Simulation summary

TiO2 in P42/mnm, rutile-type structure, in shear on (010) along [001], other stresses relaxed by HSE06 on r²SCAN geometries (remark: past the first instability in r2SCAN; on a coarse k-mesh that may miss the band edges) => E_g at the highest stress reached with r2SCAN 2.72 eV
ZnTe in F-43m, in tension along [111], other stresses relaxed by HSE06 on r²SCAN geometries (remark: on a coarse k-mesh that may miss the band edges) => E_g at the highest stress reached with r2SCAN 1.39 eV